DFT results

gas-phase dissociative ionization e⁻ + BH(OMe) → B(OMe)⁺ + H + 2 e⁻ by PBE0-D3(BJ)//ωB97X-D3(BJ) (remark: not checked against measurements) -> thermodynamic threshold energy at 0 K 11.32 eV
gas-phase dissociative ionization e⁻ + tBuOH → tBu + OH⁺ + 2 e⁻, parent molecule: tert-butanol by CCSD(T)//ωB97X-D3(BJ) -> thermodynamic threshold energy at 0 K 17.00 eV
gas-phase dissociative electron attachment e⁻ + Ti(NMe2)4 → Ti(NMe2)3 + NMe2⁻ by ωB97M-V//ωB97X-D3(BJ) (remark: not checked against measurements) -> thermodynamic threshold energy at 0 K 2.79 eV
the gas-phase dissociative ionization e⁻ + GaH3(SMe2) → GaH3⁺ (as loosely held pieces) + Me2S + 2 e⁻ by B2GP-PLYP-D3(BJ)//ωB97X-D3(BJ) (remark: not checked against measurements) -> thermodynamic threshold energy at 0 K 10.90 eV
gas-phase ion-pair dissociation e⁻ + TiCl₃I → TiCl₃⁺ + I⁻ + e⁻ by B2GP-PLYP-D3(BJ)//ωB97X-D3(BJ) (remark: not checked against measurements) -> thermodynamic threshold energy at 0 K 8.56 eV
gas-phase dissociative ionization e⁻ + AlMe2(NH3) → AlMe2 + NH3⁺ + 2 e⁻ by ωB97M-V//ωB97X-D3(BJ) (remark: not checked against measurements) -> thermodynamic threshold energy at 0 K 10.91 eV
gas-phase dissociative electron attachment e⁻ + Mo(NtBu)F → MoF⁻ + NtBu by PBE0-D3(BJ)//ωB97X-D3(BJ) (remark: not checked against measurements; a ground state's spin is unsure) -> thermodynamic threshold energy at 0 K 4.03 eV
the gas-phase dissociative electron attachment e⁻ + SeO(OH)2 → Se(OH)2 + O⁻ by B2GP-PLYP-D3(BJ)//ωB97X-D3(BJ) (remark: not checked against measurements) -> thermodynamic threshold energy at 0 K 2.69 eV
gas-phase ion-pair dissociation e⁻ + TiCl₃(NCO) → TiCl₂(NCO)⁺ + Cl⁻ + e⁻ by PBE0-D3(BJ)//ωB97X-D3(BJ) (remark: not checked against measurements) -> thermodynamic threshold energy at 0 K 9.03 eV
gas-phase dissociative electron attachment e⁻ + BH(NMe2) → B(NMe2) + H⁻ by CCSD(T)//ωB97X-D3(BJ) (remark: not checked against measurements) -> thermodynamic threshold energy at 0 K 2.19 eV
gas-phase ion-pair formation e⁻ + EtOH → C2H5⁺ + OH⁻ + e⁻, parent molecule: ethanol by CCSD(T)//ωB97X-D3(BJ) (remark: not checked against measurements) -> thermodynamic threshold energy at 0 K 10.27 eV
gas-phase dissociative ionization e⁻ + InMe(PH3) → InMe⁺ + PH3 + 2 e⁻ by r2SCAN-D4//ωB97X-D3(BJ) (remark: not checked against measurements) -> thermodynamic threshold energy at 0 K 7.42 eV
the gas-phase dissociative electron attachment e⁻ + YCl2(NCO) → YCl2⁻ + NCO by PBE0-D3(BJ)//ωB97X-D3(BJ) (remark: not checked against measurements) -> thermodynamic threshold energy at 0 K 3.88 eV
gas-phase ion-pair formation e⁻ + AlMe2(OH2) → AlMe(OH2)⁺ + CH3⁻ + e⁻ by ωB97M-V//ωB97X-D3(BJ) (remark: not checked against measurements) -> thermodynamic threshold energy at 0 K 8.51 eV
gas-phase ion-pair formation e⁻ + Sc(MeCp)3 → Sc(MeCp)2⁺ + MeCp⁻ + e⁻ by ωB97M-V//ωB97X-D3(BJ) (remark: not checked against measurements) -> thermodynamic threshold energy at 0 K 6.38 eV
gas-phase dissociative ionization e⁻ + Ti(NMe2)4 → Ti(NMe2)3⁺ + NMe2 + 2 e⁻ by PBE0-D3(BJ)//ωB97X-D3(BJ) (remark: not checked against measurements) -> thermodynamic threshold energy at 0 K 8.86 eV
neutral F loss channel in DEA to gaseous C₂F₅Br leaving CF₂BrCF₂⁻ as a loosely bound complex, parent molecule: bromopentafluoroethane by r2SCAN-D4//ωB97X-D3(BJ) (remark: not checked against measurements) -> thermodynamic threshold energy at 0 K 2.55 eV
dissociative electron attachment to gas-phase AgCl yielding Cl⁻ and Ag by B2GP-PLYP-D3(BJ)//ωB97X-D3(BJ) (remark: not checked against measurements) -> thermodynamic threshold energy at 0 K -0.43 eV
gas-phase dissociative ionization e⁻ + GaMe2(OCH2CF3) → GaMe2⁺ + OCH2CF3 + 2 e⁻ by PBE0-D3(BJ)//ωB97X-D3(BJ) (remark: not checked against measurements) -> thermodynamic threshold energy at 0 K 10.01 eV
dissociative electron attachment to gas-phase Ru(C₂H₄)(CO)₃ producing Ru(CO)₃⁻ and C₂H₄ by B2GP-PLYP-D3(BJ)//ωB97X-D3(BJ) (remark: not checked against measurements) -> thermodynamic threshold energy at 0 K -0.39 eV
dissociative ionization of gaseous Fe(OH) by electron impact yielding Fe⁺ + OH + 2 e⁻ by r2SCAN-D4//ωB97X-D3(BJ) (remark: not checked against measurements; a ground state's spin is unsure) -> thermodynamic threshold energy at 0 K 11.48 eV
the gas-phase dissociative ionization e⁻ + SnMe2(NH2) → SnMe(NH2)⁺ + CH3 + 2 e⁻ by ωB97M-V//ωB97X-D3(BJ) (remark: not checked against measurements) -> thermodynamic threshold energy at 0 K 9.24 eV
dissociative attachment process e + NCl₂Br → Br⁻ + NCl₂ in the gas phase by PBE0-D3(BJ)//ωB97X-D3(BJ) (remark: not checked against measurements) -> thermodynamic threshold energy at 0 K -2.33 eV
gas-phase ion-pair formation e⁻ + Mo(SiMe3)F5 → Mo(SiMe3)F4⁺ (rearranged) + F⁻ + e⁻ by B2GP-PLYP-D3(BJ)//ωB97X-D3(BJ) (remark: not checked against measurements; the neutral has a lower form) -> thermodynamic threshold energy at 0 K 7.10 eV